Calculated properties

| Crystal | Space group | Method | ⟨d⟩ from the Ni site to its 12 NNs [angstrom] |
|---|---|---|---|
| Ti$_{2}$Ni$_{3}$ | #12 | r2SCAN | 2.602 |
| TaNi5 | C2/m | r2SCAN | 2.530 |